DFT results

Compound & Case & Theory & Remark & Result \\
\hline
gaseous tetrakis(dimethylamido)molybdenum (Mo(NMe2)4) & N atom (bonded to 2 C and Mo; one of 4 alike), isolated molecular species & HSE06 ΔSCF on r²SCAN+rVV10 geometries & its lab check passed, but lacked some of these elements & core-level N 1s binding energy (from the vacuum level, calibrated to one measured line) 403.14 eV; core-level N 1s binding-energy shift (relative to N bonded to 3 H in gaseous NH3) -2.38 eV \\
O(2×2)/Ru(0001) surface with hcp-site O at 1/4 ML coverage & I atom (bonded to Si) of intact adsorbed SiH2I2, θ = 0.99 nm⁻² & r²SCAN on r²SCAN+rVV10 geometries & at best metastable, as a reacted form is lower; a charge-transfer final state, so the main line may lie higher & Bader charge of I (with the core hole, counting its charge) 0.03 e; adsorbate's gain of Bader electrons with the core hole (which overstates the charge transfer) 0.59 \\
gaseous ZnMe(SMe) & name: (methanethiolato)(methyl)zinc & binary-encounter-Bethe (BEB) theory on Hartree-Fock orbitals with an ωB97M-V threshold & not checked against measurements & total electron-impact ionization cross section at 70 eV 12.6 Å²; total electron-impact ionization cross section at 100 eV 12.1 Å²; total electron-impact ionization cross section at 200 eV 9.67 Å²; total electron-impact ionization cross section at 500 eV 5.85 Å²; total electron-impact ionization cross section at 1000 eV 3.64 Å² \\
amorphous InGaZnO4 & In atom (bonded to 6 O at 2.12 to 2.35 Å), defect-free, quenched sample 7 & r²SCAN with semicore states & such values missed their lab check, which had only other elements; a learned potential made the glass & quadrupole coupling C_Q of ¹¹⁵In 240 MHz \\
gas-phase ion-pair formation e⁻ + InMe(OAc) → In(OAc)⁺ + CH3⁻ + e⁻ & - & r²SCAN-D4//ωB97X-D3(BJ) & not checked against measurements & thermochemical threshold energy at 0 K 9.44 eV \\
initially bare α-Al2O3(0001) slab carrying 2.9 adsorbed HF per nm² & removal of one surface atom as H2O(g), 1.37 nm² surface cell & HSE06//r²SCAN+rVV10 & not checked against measurements; an upper bound & removal energy (at the easiest site found, with any ligands taken from the surface) 2.31 eV \\
normal spinel MgAl2O4 & N substituting for O & DD-RSH-CAM & the carriers may be the host's own; a charge may not be stable; a further charge may be stable; this method missed its lab check & highest stable charge 5 e \\
reaction of Si(NH2)3–NHSi(CH3)3 (model compound for SiCN) with HF and the H3O⁺ ion that cleaves the Si–N linkage in water & 3 extra explicit H2O, [preassociated etchant] = 1 M, associative mechanism & LC-ωPBE-D3(BJ)/SMD//B3LYP-D4 & this method missed its lab check & Gibbs energy of the reactant complex relative to the separated reactants (25 °C) -56.1 kJ/mol; Gibbs energy of the first transition state relative to the separated reactants (Si-F forms, 25 °C) -31.3 kJ/mol; Gibbs energy of the first intermediate relative to the separated reactants (adduct, 25 °C) -120.3 kJ/mol; Gibbs energy of the second transition state relative to the separated reactants (Si-O forms, 25 °C) -64.0 kJ/mol; Gibbs energy of the second intermediate relative to the separated reactants (adduct, 25 °C) -92.0 kJ/mol; Gibbs energy of the third transition state relative to the separated reactants (2 H transfers, 25 °C) -82.3 kJ/mol \\